According to vdW-DF2, Y4InSnC2 [P-6m2] has a calculated band-gap energy of 0.00 eV. At the DFT-LDA level, the (1 0 1) facet of Hf4FeSi [P4/mcc, tetragonal] (6.1 Å film) shows a calculated band-gap energy of 0.00 eV. According to r2SCAN meta-GGA, Ta2NbAl2 [P4/mbm, tetragonal] has a calculated band-gap energy of 0.00 eV. According to r2SCAN meta-GGA, the (11-20) surface of Hf2CBi [P63/mmc] (6.8 Å film) has a calculated band-gap energy of 0.00 eV. At the DFT (PBEsol) level, a thin (110)-oriented layer of Ta5Nb4Pt (about 9 Å thick ({110} on the underlying cubic axes), with Hf for the outermost Nb) shows a calculated band-gap energy of 0.00 eV. According to vdW-DF3-opt2, CaSnSe2 [P4/mmm, tetragonal] has a calculated band-gap energy of 0.00 eV. At the HSE06 hybrid DFT level, Mg2Cd2HgS5 [Cm, monoclinic] shows a calculated band-gap energy of 2.32 eV. At the DFT (PBEsol) level, Ba2Zn3GaSn4 [P-4m2, tetragonal] shows a calculated band-gap energy of 0.00 eV.